1. bare siloxane-reconstructed α-quartz SiO₂(0001), etch step (*O)SiF3 + H2O(g) → *OH + SiF3(OH)(g) (H2O breaking the last Si-O back bond; once the site has reacted with 3 HF), 1.44 nm² surface cell: rev-vdW-DF2//r2SCAN+rVV10 (remark: not checked against measurements) adsorption energy before reaction (negative if bound) -0.59 eV, reaction energy (from the separated reactants to the separated products) 0.08 eV, reaction energy (from the separated reactants to the separated products, at the best site found) 0.02 eV, reaction energy (from the separated reactants to the adsorbed products, before desorption) -0.49 eV, desorption energy of the gaseous product 0.57 eV